* monoclinic NbP₂Ta (Pc), neutral missing P atom (site 1 of 2), 32-atom simulation cell, with respect to the elemental phases: r2SCAN+D3(BJ)-ATM (remark: doubtful: it includes the strain energy of another functional's geometry) defect formation enthalpy ΔHf 4.60 eV
* monoclinic Ge₆Si (C2/m), neutral missing Ge atom (site 6 of 6), 56-atom cell, Si-rich growth conditions: DFT (LDA) (remark: doubtful: it includes the strain energy of another functional's geometry) defect formation enthalpy ΔHf 2.91 eV
* Na2Al2SiGe (P4mm), neutral Na-on-Ge antisite, 24-atom cell, from the pure elements: DFT (PBE) defect formation enthalpy ΔHf 1.95 eV
* tetragonal Hf₃O₈Ti (I4̄2m), neutral missing Hf atom (8-fold site), 24-atom simulation cell, with respect to the elemental phases: MACE-MPA-0+D3(BJ) (machine-learned potential) defect formation enthalpy ΔHf 16.90 eV